Q: What does r2SCAN give for Zr substituting for V in Ti2V2GeSi [P4mm] (1 in 8)?
A: The density of states within about 0.4 eV of the Fermi energy is 0.599 states/eV per atom.

Q: What does HSE06 give for an indium-on-zinc substitution (In<sub>Zn</sub>) in Al1 Ca1 Ga1 Zn2 [I-4m2] (1 in 10)?
A: The density of states within about 0.4 eV of the Fermi energy is 0.259 states/eV per atom.

Q: What does r²SCAN+SOC give for a neutral scandium interstitial (Sc<sub>i</sub>) in Cu2 Ru1 Sc8 [P-1] (33-atom cell)?
A: The density of states within about 0.4 eV of the Fermi energy is 0.770 states/eV per atom.

Q: What does HSE06 give for a strontium-on-tungsten substitution (Sr<sub>W</sub>) in α-tungsten diphosphide (1 in 12)?
A: The density of states within about 0.4 eV of the Fermi energy is 0.218 states/eV per atom.

Task: estimate the r2SCAN result for Au4Li3 [Immm].
Answer: density of states within about 0.4 eV of the Fermi energy 0.235 states/eV per atom, modulus of rigidity (Hill average) 27.58 GPa, Young's modulus (Voigt–Reuss–Hill average) 73.77 GPa, Hill-averaged Poisson ratio 0.337, polycrystalline longitudinal sound velocity 3.016 km/s and polycrystalline shear wave velocity 1.495 km/s

Q: What does r2SCAN give for a tungsten-on-zirconium substitution (W<sub>Zr</sub>) (site 2 of 3) in C8 Hf5 Zr3 [P3m1] (1 in 9)?
A: The density of states within about 0.4 eV of the Fermi energy is 0.260 states/eV per atom.

Task: estimate the SG4 result for Mo3 S5 Se5 Ta2 [Cm].
Answer: density of states within about 0.4 eV of the Fermi energy 0.402 states/eV per atom

Q: What does PBEsol give for La2 Mg1 Ni3 Sb4 [P-4m2]?
A: The density of states within about 0.4 eV of the Fermi energy is 0.376 states/eV per atom.

Task: estimate the PBEsol result for Ti3Ta2Ru4Co [P4mm].
Answer: density of states within about 0.4 eV of the Fermi energy 0.868 states/eV per atom

Q: What does r2SCAN give for Mo2 S1 Se7 Ti1 W1 [P1] (far pair)?
A: The density of states within about 0.4 eV of the Fermi energy is 0.327 states/eV per atom.

Task: estimate the HSE06+D3(BJ) result for a neutral tin-on-selenium antisite (Sn<sub>Se</sub>) (site 1 of 8) in Pt3 S2 Se8 Sn2 [P3m1] (45-atom cell).
Answer: density of states within about 0.4 eV of the Fermi energy 0.113 states/eV per atom

Task: estimate the r²SCAN+SOC result for a tin-on-tantalum substitution (Sn<sub>Ta</sub>) in Ta2 Ti1 [I4/mmm] (1 in 18).
Answer: density of states within about 0.4 eV of the Fermi energy 1.363 states/eV per atom

Task: estimate the LDA result for Nb1 Pt1 S3 Te1 [Pm].
Answer: density of states within about 0.4 eV of the Fermi energy 0.415 states/eV per atom

Task: estimate the optB86b-vdW result for Ni9 Sb1 Si2 [P4/mmm] (remark: doubtful: the average over energy may be far from the value at the Fermi level itself, and can even change the other way).
Answer: density of states within about 0.4 eV of the Fermi energy 0.590 states/eV per atom

Q: What does HSEsol give for a gallium-on-platinum substitution (Ga<sub>Pt</sub>) in Cu4 La1 Pt1 [F-43m] (1 in 4)?
A: The density of states within about 0.4 eV of the Fermi energy is 0.340 states/eV per atom.

Task: estimate the r²SCAN+D3(BJ)-ATM result for Cu11 Li1 Pt4 [Pmmm] (middle pair).
Answer: density of states within about 0.4 eV of the Fermi energy 0.416 states/eV per atom and energy change ΔE on forming the pair from isolated defects 0.086 eV

Task: estimate the r2SCAN result for a neutral copper-on-lanthanum antisite (Cu<sub>La</sub>) in Cu1 Ir3 La2 P4 [P-4m2] (30-atom cell).
Answer: density of states within about 0.4 eV of the Fermi energy 0.388 states/eV per atom

Q: What does revTPSS give for As4 Cd1 [P2<sub>1</sub>/c]?
A: The density of states within about 0.4 eV of the Fermi energy is 0.091 states/eV per atom.

Task: estimate the r2SCAN result for HfZrIr6 [P4/mmm].
Answer: density of states within about 0.4 eV of the Fermi energy 0.703 states/eV per atom

Task: estimate the LDA result for a neutral Mg vacancy (13-fold site) in Mg6YAg4 [P-6m2] (33-atom cell).
Answer: density of states within about 0.4 eV of the Fermi energy 0.422 states/eV per atom

Task: estimate the optB86b-vdW result for Pb1 Sc1 [Pnma].
Answer: density of states within about 0.4 eV of the Fermi energy 0.711 states/eV per atom

Q: What does r²SCAN+SOC give for a neutral missing carbon atom (v<sub>C</sub>) (next to 1 Mo, 2 Nb and 3 Ta) in C7 Mo2 Nb1 Ta4 [Cm] (42-atom cell)?
A: The density of states within about 0.4 eV of the Fermi energy is 0.381 states/eV per atom.

Q: What does r²SCAN+SOC give for Ag2 Au6 Ge1 [Cmmm] (remark: doubtful: the cell's symmetry or starting geometry may have kept it from a lower structure)?
A: The density of states within about 0.4 eV of the Fermi energy is 0.328 states/eV per atom.

Task: estimate the MS-PBEl result for a lead-on-tin substitution (Pb<sub>Sn</sub>) (6-fold site) in Ru1 Sn3 Sr1 [I4mm] (1 in 15) (remark: doubtful: the cells may differ in a second way, such as a distortion that only some of them made, so their differences needn't come from the stated change).
Answer: density of states within about 0.4 eV of the Fermi energy 0.597 states/eV per atom

Task: estimate the PBEsol result for a neutral O interstitial in Ag14GaGe [Amm2] (32-atom cell).
Answer: density of states within about 0.4 eV of the Fermi energy 0.275 states/eV per atom

Q: What does r²SCAN+SOC give for Mg1 Rh1 Y2 [P4/mmm]?
A: The density of states within about 0.4 eV of the Fermi energy is 0.699 states/eV per atom.

Q: What does vdW-DF2 give for a cadmium-on-zinc substitution (Cd<sub>Zn</sub>) in Al1 Cu4 Zn1 [C2/m] (1 in 6) (remark: doubtful)?
A: The density of states within about 0.4 eV of the Fermi energy is 0.260 states/eV per atom.

Q: What does r²SCAN-L give for barium disilicide (BaSi<sub>2</sub>) [P6/mmm]?
A: The density of states within about 0.4 eV of the Fermi energy is 0.544 states/eV per atom.

Task: estimate the HSEsol result for a bismuth-for-aluminum substitution (next to 10 Al and 2 Mo) in rhombohedral MoAl5 [R-3c] (10% Bi doping).
Answer: density of states within about 0.4 eV of the Fermi energy 0.331 states/eV per atom

Q: What does PBEsol give for La6CoSn2 [P-62m]?
A: The density of states within about 0.4 eV of the Fermi energy is 1.212 states/eV per atom, the modulus of rigidity (Hill average) is 17.54 GPa, the Young's modulus (Voigt–Reuss–Hill average) is 47.13 GPa, the C11 is 75.14 GPa, the C12 is 40.40 GPa and the C13 is 39.69 GPa.

Task: estimate the PBEsol result for an arsenic-on-phosphorus substitution (As<sub>P</sub>) in P1 Pd4 Sb3 Sr2 [P-4m2] (1 in 4).
Answer: density of states within about 0.4 eV of the Fermi energy 0.475 states/eV per atom

Task: estimate the rev-vdW-DF2 result for a titanium-on-calcium substitution (Ti<sub>Ca</sub>) in As1 Ca1 N1 Ni1 [P4/nmm] (1 in 8).
Answer: density of states within about 0.4 eV of the Fermi energy 0.378 states/eV per atom